1. otherwise H-covered AlN(0001), reaction NH2* + H* → NH3(g) (recombinative desorption) at two neighbouring top atoms (Al-NH2 and Al-H), H on three top atoms in four, 1.00 nm² cell: r2SCAN+rVV10 (remark: not checked against measurements; the surface rearranged as it relaxed) reaction energy (to the separated products) 4.22 eV
2. (0001) surface of β-Si₃N₄ with 6.0 OH and 6.0 NH groups per square nanometre, butanethiol adsorbed, simulation cell cross-section 1.50 nm²: transition-state theory on optB88-vdW//r2SCAN+rVV10 (remark: not checked against measurements; the slab has a lower form) Arrhenius activation energy of molecular desorption (250 °C) 0.60 eV, log10 of the rate constant of molecular desorption in s⁻¹ (150 °C) 9.9, log10 of the rate constant of molecular desorption in s⁻¹ (250 °C) 11.2, log10 of the rate constant of molecular desorption in s⁻¹ (350 °C) 12.2, log10 of the rate constant of molecular desorption in s⁻¹ (450 °C) 12.8